First-principles data

Q: What does LDA give for A15 Nb3Ga [Pm-3n, cubic]?
A: The density of states within about 0.4 eV of the Fermi energy is 1.279 states/eV per atom.

Task: estimate the r²SCAN result for MnPdAl2 [P4/mmm, tetragonal].
Answer: density of states within about 0.4 eV of the Fermi energy 0.382 states/eV per atom, DOS spin polarization near E_F 2.73 % and maximum spin magnetic moment on a single atom 3.166 μB

Task: estimate the HSE result for ordered Zr0.4Ti0.6N [Immm, orthorhombic].
Answer: density of states within about 0.4 eV of the Fermi energy 0.341 states/eV per atom

Task: estimate the HSE result for SrCaRh2Ge2 [P4mm, tetragonal].
Answer: density of states within about 0.4 eV of the Fermi energy 0.418 states/eV per atom

Task: estimate the r²SCAN result for the (010) facet of artroeite (H2PbAlO2F3) (d_slab = 11.6 Å).
Answer: surface formation energy 0.6 J m⁻²

Q: What does MGGAC give for the (100) facet of PdAuSn6Sb2 [C2, monoclinic] (d_slab = 5.8 Å)?
A: The density of states within about 0.2 eV of the Fermi energy is 0.387 states/eV per atom.

Q: What does EV93 give for the (11-20) surface of TaNb2VN4 [P-6m2] (5.8 Å film)?
A: The calculated bandgap is 0.0 eV.

Task: estimate the HSE result for InSnBi [I4mm, tetragonal] (remark: doubtful: it includes the strain energy of another functional's geometry).
Answer: heat of formation 0.1 eV/atom

Task: estimate the GGA-PBEsol result for the (10-10) facet of Fe2Co2PtNi [P-3m1, trigonal] (d_slab = 14.0 Å).
Answer: mean nearest-neighbour (NN) spacing 2.369 Å, separation of the film's two opposite outermost atomic planes 12.63 Å and shortest interatomic distance 2.244 Å

Q: What does MACE-MPA-0 (machine-learned potential) give for Ti2RuAl3 [P63/mmc, hexagonal]?
A: The elastic modulus C44 is 78.80 GPa, the polycrystalline Poisson's ratio ν (Hill average) is 0.307, the speed of sound (longitudinal, polycrystalline) is 6.711 km s⁻¹, the polycrystalline transverse sound velocity is 3.540 km s⁻¹ and the elastic Debye temperature θ_D is 471.2 K.

Q: What does GGA-PBEsol give for the (100) facet of matlockite-type BaFI (d_slab = 6.9 Å)?
A: The E_vac − E_CBM is 1.6 eV.

Task: estimate the r²SCAN result for the (100) surface of Ti3TaW4 [Cmm2] (7.9 Å film).
Answer: density of states within about 0.2 eV of the Fermi energy 1.115 states/eV per atom

Q: What does r2SCAN+rVV10 give for phosphorus replacing sulfur (P_S) (site 1 of 2) in GaSH [P1, triclinic] (1 in every 8 substituted)?
A: The substitutional energy is 2.2 eV.

Q: What does MEAM (force field) give for the (0001) facet of MoPd2 [R-3m, rhombohedral] (d_slab = 20.2 Å)?
A: The surface formation energy is 1.1 J m⁻².

Q: What does r²SCAN give for MgCdZn4S6 [Cm, monoclinic]?
A: The bulk modulus B is 72 GPa.

Q: What does HSE give for BaMg5Ga2 [Immm, orthorhombic]?
A: The density of states within about 0.2 eV of the Fermi energy is 0.358 states/eV per atom.

Q: What does PET-OMat-S (machine-learned potential) give for Ta3TiRu2Rh2Co4Al4 [Fmm2, orthorhombic]?
A: The V/N is 14 Å^3/atom.

Task: estimate the r²SCAN result for gold replacing manganese (Au_Mn) in SrMn2F6 [C2/m, monoclinic] (1 in every 8 substituted) (remark: not the ground state).
Answer: net spin magnetisation per cell 34 μB and maximum spin magnetic moment on a single atom 4.340 μB

Task: estimate the optB86b-vdW result for Nb3Se4 [P63/m].
Answer: density of states within about 0.4 eV of the Fermi energy 0.409 states/eV per atom

Task: estimate the HSE result for a neutral N interstitial in SrCa3Zn8 [Cm] (36-atom cell, from the pure elements) (remark: doubtful: it includes the strain energy of another functional's geometry).
Answer: formation energy 0.2 eV

Q: What does r²SCAN give for a neutral gold monovacancy (V_Au) (site 4 of 4) in Pd2Au8Al [P-1, triclinic] (33-site supercell)?
A: The avg. 1NN radial relaxation around the defect (+ outward, − inward) is -0.069 Å and the maximum change in position of a host atom is 0.164 Å.

Task: estimate the AM05 result for a neutral Ni vacancy in HfNiP [Pnma] (24-atom cell).
Answer: density of states within about 0.4 eV of the Fermi energy 0.477 states/eV per atom

Q: What does r2SCAN+SOC give for the (100) surface of TaVSi [P4/nmm] (8.8 Å film)?
A: The surface formation energy is 2.9 J m⁻².

Task: estimate the GGA-PBEsol result for Ta2VC2 [R-3m, rhombohedral].
Answer: density of states within about 0.2 eV of the Fermi energy 0.389 states/eV per atom